Relaxed structures from a DFT study of one Ta atom on free-standing monolayer h-BN with a single B vacancy, at 4% biaxial tension

They can include metastable forms and reference structures, such as a clean host or a free molecule. Learned potentials proposed many of the starting structures, and made any amorphous part.

A slab (B35N36Ta), relaxed in r2SCAN+rVV10:
72
Lattice="15.5963 0 0 -7.7981 13.5068 0 0 0 14" pbc="T T F"
N -2.609 6.026 6.445
N -0.002 6.035 6.443
N 2.606 6.026 6.446
B -1.305 6.771 6.443
B 1.302 6.771 6.444
B 3.901 6.754 6.45
B 11.692 6.753 6.449
N -3.888 8.238 6.445
N 3.886 8.239 6.446
N -1.298 8.26 6.443
N 1.295 8.26 6.443
B -2.593 8.997 6.444
B -0.001 9.008 6.443
B 2.591 8.999 6.444
N -2.582 10.493 6.445
N -0.001 10.503 6.445
N 2.58 10.494 6.445
B -1.291 11.253 6.446
B 1.29 11.253 6.446
N -1.286 12.753 6.45
B 7.797 0.001 6.453
N 2.599 1.509 6.535
N 5.204 1.502 6.47
N 7.796 1.501 6.459
N 10.388 1.502 6.47
N 12.991 1.512 6.537
B 3.904 2.256 6.491
B 6.5 2.252 6.464
B 9.093 2.252 6.464
B 11.687 2.257 6.491
N -1.329 3.833 6.456
N 1.324 3.831 6.457
N 3.904 3.761 6.469
N 6.499 3.75 6.465
N 9.093 3.75 6.465
N 11.688 3.762 6.468
B -2.624 4.544 6.452
B 2.62 4.543 6.453
B 5.203 4.502 6.463
B 7.796 4.498 6.464
B 10.389 4.502 6.462
B -0.003 4.555 6.454
N 5.198 5.999 6.456
N 7.796 5.994 6.463
N 10.394 5.999 6.456
B 6.498 6.742 6.461
B 9.095 6.741 6.461
N 6.493 8.235 6.466
N 9.1 8.234 6.466
B 5.179 8.968 6.451
B 7.797 8.98 6.489
B 10.415 8.965 6.45
N -5.154 10.442 6.452
N 5.154 10.446 6.453
N 7.798 10.476 6.538
B -6.433 11.168 6.54
B -3.869 11.232 6.454
B 3.868 11.234 6.454
B 6.433 11.176 6.539
N -3.843 12.742 6.46
N 3.842 12.743 6.46
N 1.284 12.753 6.45
B -5.125 13.474 6.529
B -2.57 13.505 6.457
B 2.568 13.505 6.457
B 5.126 13.476 6.53
B -1.336 2.367 6.552
B 1.326 2.364 6.55
N -0.006 1.773 6.71
N -6.313 12.617 6.661
N 6.316 12.626 6.66
Ta 0.012 0.036 7.557
